Calculated properties

Formula  Case  Method  Remark  Result
gaseous W(CO)4(PH3)  name: tetracarbonyl(phosphine)tungsten  ωB97M-V//ωB97X-D3(BJ)  -  W 5d character of the vertically ionized orbital 66 %; O 2p character of the vertically ionized orbital 18 %; C 2p character of the vertically ionized orbital 10 %; root-mean-square (RMS) radius of the orbital from which the electron is removed in vertical ionization 1.9 Å
gaseous W(O)Me  name: methyloxotungsten  ωB97M-V//ωB97X-D3(BJ)  -  W 5d character of the vertically ionized orbital 47 %; W 6s character of the vertically ionized orbital 24 %; O 2p character of the vertically ionized orbital 13 %; C 2p character of the vertically ionized orbital 6 %; portion of the vertically ionised orbital falling outside the shells occupied in the free atoms 8 %; root-mean-square (RMS) radius of the orbital from which the electron is removed in vertical ionization 1.6 Å
gaseous W(PF3)3  name: tris(trifluorophosphine)tungsten  ωB97M-V//ωB97X-D3(BJ)  -  W 5d character of the vertically ionized orbital 75 %; P 3p character of the vertically ionized orbital 11 %; F 2p character of the vertically ionized orbital 8 %; portion of the vertically ionised orbital falling outside the shells occupied in the free atoms 4 %; root-mean-square (RMS) radius of the orbital from which the electron is removed in vertical ionization 1.6 Å
gaseous WOI2  name: diiodooxotungsten  ωB97M-V//ωB97X-D3(BJ)  -  W 5d character of the vertically ionized orbital 59 %; I 5p character of the vertically ionized orbital 39 %; root-mean-square (RMS) radius of the orbital from which the electron is removed in vertical ionization 2.0 Å
gaseous WOI  name: iodooxotungsten  ωB97M-V//ωB97X-D3(BJ)  -  W 5d character of the vertically ionized orbital 37 %; W 6s character of the vertically ionized orbital 36 %; O 2p character of the vertically ionized orbital 11 %; I 5p character of the vertically ionized orbital 11 %; portion of the vertically ionised orbital falling outside the shells occupied in the free atoms 6 %; root-mean-square (RMS) radius of the orbital from which the electron is removed in vertical ionization 1.7 Å
gaseous WHCl2  name: dichlorohydridotungsten  ωB97M-V//ωB97X-D3(BJ)  -  W 5d character of the vertically ionized orbital 73 %; Cl 3p character of the vertically ionized orbital 25 %; root-mean-square (RMS) radius of the orbital from which the electron is removed in vertical ionization 1.6 Å
gaseous WCl3(NH2)  name: amidotrichlorotungsten  ωB97M-V//ωB97X-D3(BJ)  -  W 5d character of the vertically ionized orbital 62 %; Cl 3p character of the vertically ionized orbital 28 %; N 2p character of the vertically ionized orbital 6 %; root-mean-square (RMS) radius of the orbital from which the electron is removed in vertical ionization 1.7 Å
gaseous WOBr2  name: dibromooxotungsten  ωB97M-V//ωB97X-D3(BJ)  a ground state's spin is unsure  W 5d character of the vertically ionized orbital 67 %; Br 4p character of the vertically ionized orbital 31 %; root-mean-square (RMS) radius of the orbital from which the electron is removed in vertical ionization 1.8 Å
gaseous WSF2  name: difluorosulfidotungsten  ωB97M-V//ωB97X-D3(BJ)  -  W 5d character of the vertically ionized orbital 68 %; W 6s character of the vertically ionized orbital 28 %; root-mean-square (RMS) radius of the orbital from which the electron is removed in vertical ionization 1.4 Å
gaseous WOCl3  name: trichlorooxotungsten  ωB97M-V//ωB97X-D3(BJ)  -  W 5d character of the vertically ionized orbital 61 %; Cl 3p character of the vertically ionized orbital 31 %; root-mean-square (RMS) radius of the orbital from which the electron is removed in vertical ionization 1.7 Å
gaseous WOCl2  name: dichlorooxotungsten  ωB97M-V//ωB97X-D3(BJ)  a ground state's spin is unsure  W 5d character of the vertically ionized orbital 70 %; Cl 3p character of the vertically ionized orbital 27 %; root-mean-square (RMS) radius of the orbital from which the electron is removed in vertical ionization 1.6 Å
gaseous W(O)H2  name: dihydridooxotungsten  ωB97M-V//ωB97X-D3(BJ)  -  W 5d character of the vertically ionized orbital 99 %; root-mean-square (RMS) radius of the orbital from which the electron is removed in vertical ionization 1.2 Å
gaseous WO(NH2)2  name: diamidooxotungsten  ωB97M-V//ωB97X-D3(BJ)  -  W 5d character of the vertically ionized orbital 65 %; W 6s character of the vertically ionized orbital 32 %; root-mean-square (RMS) radius of the orbital from which the electron is removed in vertical ionization 1.5 Å
gaseous WOF2  name: difluorooxotungsten  ωB97M-V//ωB97X-D3(BJ)  -  W 5d character of the vertically ionized orbital 62 %; W 6s character of the vertically ionized orbital 34 %; root-mean-square (RMS) radius of the orbital from which the electron is removed in vertical ionization 1.4 Å
gaseous W(O)H  name: hydridooxotungsten  ωB97M-V//ωB97X-D3(BJ)  -  W 5d character of the vertically ionized orbital 44 %; W 6s character of the vertically ionized orbital 24 %; O 2p character of the vertically ionized orbital 15 %; H 1s character of the vertically ionized orbital 8 %; portion of the vertically ionised orbital falling outside the shells occupied in the free atoms 9 %; root-mean-square (RMS) radius of the orbital from which the electron is removed in vertical ionization 1.6 Å
gaseous WCp(CO)(NO)  name: carbonyl(cyclopentadienyl)(nitrosyl)tungsten  ωB97M-V//ωB97X-D3(BJ)  a ground state's spin is unsure  W 5d character of the vertically ionized orbital 67 %; C 2p character of the vertically ionized orbital 18 %; O 2p character of the vertically ionized orbital 10 %; root-mean-square (RMS) radius of the orbital from which the electron is removed in vertical ionization 1.8 Å